When SiGe (space group F-43m) doped with 3.7×10²⁰ cm⁻³ Al occupying 1.56% of the Ge sublattice (ordered alloy supercell, periodic charge-neutral doping, pristine r2SCAN lattice constants, SOC not included) is calculated with DFT (r2SCAN) (remark: not checked against measurements), the εv − εF is 0.186 eV and the CBM position above EF is 0.925 eV.
When an In atom (bonded to 5 O; 2.97 Å from the defect) at an O vacancy holding one H (charge -1; as H on metal; the missing O was bonded to 4 In; nearest metals In at 1.9 Å, In at 2.0 Å, In at 2.5 Å, In at 2.7 Å and Ga at 3.6 Å) in low-density amorphous structure of InGaZnO4 at 5.53 grams per cubic centimetre is calculated with HSE06 on r2SCAN geometries (remark: such values missed their lab check, which had only other elements; a learned potential made the glass; metals trap two of the electrons, and in HSE06 such forms are almost never as stable as charge +1; includes a lasting rearrangement of the glass; the sign means little, as η is near 1), the ¹¹⁵In quadrupolar coupling constant C_Q is -306 MHz.
We ran DFT (r2SCAN) on Cu on the Si site at the (112)[1-10] symmetric tilt grain boundary in C11b MoSi2 (Γ = 1/0.82 atoms/nm²) (remark: not checked against measurements) and found that its min E_seg vs. substitutional solute in bulk MoSi2 (E_seg < 0: segregation favored) is -0.68 eV.
We ran ωB97X-D3(BJ) on gaseous Et2S (name: diethyl sulfide) and found that its energy of zero-point vibrations is 3.658 eV.
We ran transition-state theory on RPBE//r2SCAN+rVV10 on the reaction PH3(g) → PH2* + H* (dissociative adsorption) at the two atoms of one dimer (bare Si and bare Si) on clean Si(001)-(2×1) with one Ga atom in the nearest equivalent top-layer site not bonded to the reaction site (cell cross-section 2.36 nm² parallel to the surface) (remark: r2SCAN+rVV10 missed its lab check on barriers) and found that its log10 of the reaction rate per free site in s⁻¹ from the gas at 1 Torr and 400 °C is 1.7, its log10 of the reaction rate per free site in s⁻¹ from the gas at 1 Torr and 600 °C is 1.9, its log10 of the reaction rate per free site in s⁻¹ from the gas at 1 Torr and 800 °C is 2.0 and its log10 of the reaction rate per free site in s⁻¹ from the gas at 1 Torr and 1000 °C is 2.2.
We ran DFT (PBEsol) on molybdenum atoms randomly occupying aluminum lattice sites in Mo3Al (Pm-3n) (defect-to-lattice-site ratio 6.2:100, corresponding to 25% of the aluminum positions) and found that its shortest Al–Al distance is 4.22 Å, its minimum Al–Mo nearest-neighbor distance is 2.72 Å and its shortest Mo–Mo distance is 2.43 Å.
When C54 titanium digermanide (Fddd) (relaxed using the r2SCAN functional, a the shortest axis and c the longest) is calculated with DFT (PBEsol), the (ρ₀λ)_a, constant mean free path is 12.7 ×10⁻¹⁶ Ω m², the ρλ along the b axis at constant λ is 14.6 ×10⁻¹⁶ Ω m², the ρλ along the c axis at constant λ is 15.4 ×10⁻¹⁶ Ω m² and the resistivity scaling figure of merit ρλ (constant-λ approximation, from orientation-averaged σ) is 14.1 ×10⁻¹⁶ Ω m².
We ran DFT (PBEsol) on Ta-substituted orthorhombic Pca2_1 HfO2 (Ta on 12.5% of cation sites) compensated by vacancies on 3.12% of cation sites (σ = 0, Hf27Ta4O64 SQS (one configuration), homogeneous P reversal through P4_2/nmc) (remark: the same calculation in r2SCAN+rVV10 missed its lab check; the tetragonal structure is distorted; real films switch at far lower fields) and found that its intrinsic coercive field from max. dE/dP along the path, forward switching is 14.8 MV/cm and its intrinsic coercive field from max. dE/dP along the path, backward switching is 11.8 MV/cm.
We ran DFT (r2SCAN) on an O atom (bonded to 2 In and 1 Ga at 1.81 to 2.18 Å) in amorphous In-Ga-Zn oxide (In:Ga:Zn = 3:1:1) (defect-free, quenched sample 1) (remark: such values missed their lab check; a learned potential made the glass) and found that its ¹⁷O quadrupole coupling C_Q (eQV_zz/h) is 4.23 MHz and its electric field gradient asymmetry parameter is 0.26.
When the gas-phase reaction Hf(nPr)4 → Hf(nPr)3 + nPr is calculated with ωB97M-V//PBE0-D3(BJ) (remark: not checked against measurements), the bond dissociation energy at 298 K (as an enthalpy) is 328.1 kJ/mol, the ΔG_rxn at 298 K and 1 bar is 267 kJ/mol, the ΔG_rxn at 500 K and 1 bar is 225 kJ/mol and the ΔG_rxn at 700 K and 1 bar is 182 kJ/mol.
When Mn_Ga in beta-gallium sesquioxide (charge 0, spin 2, on the Ga site with 6 O at a mean 2.00 Å, about C1 symmetry, nucleus: Ga with 4 O at 1.83 to 1.87 Å, 3.28 Å from the atom with the most spin, mean of 2 alike) is calculated with r2SCAN on HSE06 geometries, the e²qQ/h for ⁶⁹Ga is 14.5 MHz and the Voronoi spin population of the atom is 0.003 electrons.
When an O atom (bonded to 1 In, 1 Ga and 1 Zn; 3.78 Å from the defect) at an O vacancy holding one H (charge +1; as H on metal; the missing O was bonded to 3 Ga; nearest metals Ga at 1.9 Å, Ga at 2.3 Å, Ga at 2.3 Å, Zn at 2.5 Å and Ga at 3.4 Å) in amorphous In-Ga-Zn oxide (In:Ga:Zn = 1:2:1) is calculated with DFT (r2SCAN) (remark: not checked against measurements; a learned potential made the glass; without the cell's charged background, about 0.2 eV higher per unit of positive charge; with the core hole its sign may differ), the initial-state O 1s binding energy relative to the average for oxygen in the defect-free film is 0.10 eV and the initial-state O 1s core-level binding energy shift relative to the same atom in the defect-free structure is 0.07 eV.
We ran ωB97M(2)//PBE0-D3(BJ) on the gas-phase reaction InCl2(OtBu) → InCl2(OH) + Me2C=CH2 (remark: not checked against measurements) and found that its heat of reaction at 298 K (ΔH, negative if exothermic) is 67.7 kJ/mol.
When W_C in 3C-carborundum (F-43m) is calculated with hybrid DFT (HSE06), the emission linewidth at 300 K for hole capture by the +1 charge state is 0.39 eV.
When an O atom (neighbours Ga at 1.82 Å (which has 4 O), Zn at 1.97 Å (5 O), In at 2.03 Å (6 O)) in amorphous In-Ga-Zn oxide (In:Ga:Zn = 1:3:6) (defect-free, quenched sample 4) is calculated with LAK ΔSCF on r2SCAN geometries (remark: not checked against measurements; a learned potential made the glass), the core-electron binding energy shift ΔCEBE of O 1s from the O mean in the defect-free film is -0.22 eV.
We ran ωB97X-D3(BJ) on the gas-phase protolysis CoCp2 + HCl → CoCpCl + CpH and found that its ΔrS(298 K, 1 bar) is 53.0 J/(mol K) and its reaction zero-point energy change ΔE_ZPE is 8.9 kJ/mol.
We ran hybrid DFT (HSE06) on F on O's site in amorphous In-Ga-Zn oxide (In:Ga:Zn = 2:1:1) (at an O site originally bonded to Ga at 1.86 Å, Ga at 1.88 Å, Zn at 2.10 Å, In at 2.14 Å, Fermi level at the conduction band minimum, against ½F2 and ½O2) (remark: a learned potential made the glass; not checked against measurements; one site in one model; in a larger cell the conduction band may take its electrons; includes a lasting rearrangement of the glass) and found that its formation energy in charge state -1 is 2.91 eV.
When Ge cluster model Ge(GeH3)2F-GeH3 undergoing Ge-Ge oxidation by peroxyacetic acid in water (3 extra explicit waters, c(etchant) = 1 mol/L, oxidation in one step) is calculated with ωB97M-V/SMD//B3LYP-D4 (remark: this method missed its lab check; probably too high, as this functional overestimates saddles with a long O-O bond; ωB97M-V's barriers for Ge and SiGe are far above those from measured etch rates), the gas-phase electronic energy component of the Gibbs free energy of activation at 25 °C is 129.3 kJ/mol, the implicit solvation contribution to the free energy barrier at 25 °C is -56.7 kJ/mol, the ZPE contribution to ΔG‡ at 25 °C is -0.9 kJ/mol, the thermal enthalpy term in the activation free energy at 25 °C is 1.5 kJ/mol and the entropic component of the activation free energy (−TΔS, 25 °C) is 54.8 kJ/mol.
When 1,2,4-triazole adsorbed on a-SiO2 slab with 4.1 surface OH per nm² (cell footprint 1.45 nm²) is calculated with rev-vdW-DF2//r2SCAN+rVV10 (remark: not checked against measurements; one patch of a glass that a learned potential made; the slab has a lower form), the adsorption energy for molecular (undissociated) adsorption, negative if favorable is -1.18 eV.
When V_Si near the fully strained Si0.75Ge0.25/Si(001) heterointerface (distance into Si0.75Ge0.25 from interface 1: 7.6 Å, first coordination shell of 1 Ge and 3 Si) is calculated with hybrid DFT (HSE06) (remark: one site in one model), the total spin magnetisation in charge state -1 is 1 μB, the shortest Si···Si separation across the vacancy, charge state -1 is 2.84 Å and the highest Hirshfeld atomic spin density, on Si, q = -1 is 0.28 μB.
When Ti-doped m-ZrO2 (P21/c), 6.25 cat% Ti (coherent with the (001) plane of the polar phase at +2% biaxial strain, in its own most stable orientation, one SQS supercell (Zr30Ti2O64)) is calculated with r2SCAN+rVV10, the ECN of Ti is 5.4, the mean Ti bond length is 1.990 Å, the ECN of Zr is 6.7, the mean Zr bond length is 2.137 Å, the ECN of O is 3.4 and the mean O bond length is 2.130 Å.
We ran r2SCAN on r2SCAN+rVV10 geometries on a surface O atom (bonded to 3 Al; accepting an H bond from O; 2.9 Å below the adsorbate-free surface's top heavy atom) beside intact adsorbed SiF2 on amorphous Al2O3 surface with OH at an areal density of 7.2 nm⁻² (adsorbed at an areal density of 0.90/nm²) (remark: one small patch, and a learned potential made the glass; the surface is metastable, as it has a lower form; a bond of the surface opens) and found that its ground-state partial charge on O from Bader analysis is -1.63 e and its Bader charge of O with the core hole (hole charge included) is -0.94 e.
When the reaction O(surface) + 2 HF(g) → 2 F(surface) + H2O(g) on reconstructed fluorinated wurtzite ZnO(10-10) surface bearing F, after replacement of 1.5 O atoms per nm² with 2 F each (simulation cell with a 1.34 nm² cross-section parallel to the surface) is calculated with r2SCAN+rVV10 (remark: not checked against measurements; a rebuilt layer, which a real surface needn't reach), the mean ΔE_rxn from zero up to this coverage is -1.66 eV and the average ΔE of reaction over the coverage range from 0.7 per nm² to the present coverage is -1.60 eV.
We ran DFT (PBEsol) on an isolated 4.99 nm thick (110) slab of cobalt monoaluminide (CoAl) (Pm-3m) (thickness 25 ML, temperature 300 K, current direction [001], resolved by atomic-sphere weights) and found that its fraction of the ballistic conductance carried by layer 13 from the top (Al/Co) is 3.6 %.
We ran RPBE//rev-vdW-DF2 on HCOOH(ads) → CHOH(ads) + O(ads) on the Cu(111) surface (remark: not checked against measurements) and found that its ΔrE for separately adsorbed species is 1.96 eV.
We ran HSE06 ΔSCF on r2SCAN geometries on the O atom (of those within 4 Å) whose 1s level changes most at an O vacancy holding two H (charge 0) in amorphous ternary oxide containing indium and gallium in a mole ratio of 3 to 1 (remark: not checked against measurements; a learned potential made the glass) and found that its O 1s ⟨ΔEb⟩ over 4 sites (zero at the mean O binding energy of the film without defects) is -0.14 eV, its O 1s chemical shift with respect to the average O 1s binding energy in the defect-free film, lowest of 4 sites is -0.44 eV, its O 1s core-level binding energy shift relative to the O average in the defect-free film (maximum over 4 sites) is 0.22 eV and its O 1s ΔBE spread (1σ over 4 sites) is 0.27 eV.
We ran r2SCAN ΔSCF on r2SCAN+rVV10 geometries on a Hf atom (bonded to 12 C) of gaseous bis(cyclopentadienyl)dimethylhafnium (HfCp2Me2) (isolated molecule) (remark: its lab check passed, but lacked some of these elements; its calibration, in a metal, may not carry over; less sure for a transition metal in a compound) and found that its Hf 4f7/2 ionization potential (IP, relative to vacuum, aligned to one experimental line) is 20.96 eV.
We ran DFT (r2SCAN) on Ga_P in zinc-blende indium monophosphide (F-43m) (total magnetic moment 2 μB for q = 0 and 1 μB for q = -1) (remark: the spin is unsure; such barriers missed their lab check, and real ones can be far lower) and found that its Marcus-theory energy barrier to electron capture, initial charge 0 is 0.07 eV and its Marcus barrier for hole capture in charge state -1 is 0.15 eV.
We ran harmonic transition-state theory on rev-vdW-DF2 on scission of surface-bound Rh(CH2CHCH2)3 into surface-bound Rh(CH2CHCH2)2 and CH2CHCH2 on Rh(111) predosed with H to 5.1 atoms/nm² (1.57 nm² of surface per periodic cell) (remark: this method missed its lab check on clean surfaces' barriers; any barrier to entering the layer is left out; only an estimate, as no saddle converged; may be too fast, as any rise to the separated fragments isn't counted) and found that its log10 γ (reaction probability per gas-phase collision with the surface, no blocking by the layer, 300 °C) is 0.0.
When Ru(EtCp)2 adsorbed on fluorinated monoclinic HfO2(-111), with 18.3 F per nm² (not dissociated, surface concentration 0.76E14 cm-2) is calculated with RPBE-D3//r2SCAN+rVV10 (remark: not checked against measurements; the surface is metastable, as it has a lower form; a bond of the surface opens), the binding energy to the surface (negative if bound) is -0.61 eV.
We ran r2SCAN+rVV10 on rev-vdW-DF2 geometries on an ordered monolayer of the amine C8H19N (R-NH2 → RNH2*, R = octyl) on pristine Mo(110) (remark: this kind of calculation missed its lab check) and found that its packing density with the lowest energy per molecule among 3.58, 4.09 and 4.77 is 3.58 molecules/nm².
We ran PBEsol on r2SCAN+rVV10 geometries on the TiB2(0001)/w-Al0.67Sc0.33N(0001)/TiB2(0001) junction in short circuit with B termination of both electrodes (thickness 8 cation layers, zigzag-chain ordering of the minority cation, TiB2 in the AlB2 structure strained to the film's in-plane lattice, single domain, abrupt interfaces) (remark: not checked against measurements; the electrode is strained by up to 6.8%; an electrode reconstructed) and found that its through-thickness electric field in the film (positive along P, negative against it) is 7.4 MV/cm.